First-principles data

formula & space group & method & result \\
\hline
P41212 SiO2(001) on P2/c ScTaO4(110), fit 2 & - & r²SCAN+rVV10 with HSE06 band edges & band offset VBM(SiO$_2$) − VBM(ScTaO$_4$) -0.659 eV; band offset CBM(SiO$_2$) − CBM(ScTaO$_4$) 1.10 eV \\
P-4m2 AlInAs$_2$ (112) [zincblende (110)] covered by Fd-3m MgAl$_2$O$_4$ (100), fit 4 & - & r²SCAN+rVV10 with HSE06 band edges & band offset VBM(MgAl$_2$O$_4$) − VBM(AlInAs$_2$) -4.58 eV; band offset CBM(MgAl$_2$O$_4$) − CBM(AlInAs$_2$) 1.29 eV \\
P2$_1$/c La$_2$SiO$_5$ (010)/R-3m RbYS$_2$ (10-14) interface & - & r²SCAN+rVV10 & work of separation per unit area 0.776 J/m2; shortest film–substrate distance 2.17 angstrom; dipole-induced potential shift at the interface 0.132 eV \\
monoclinic Tl$_2$Ge$_2$O$_7$ (111) surface & C2/m & DFT-r2SCAN & surface energy 0.93 J/m2 \\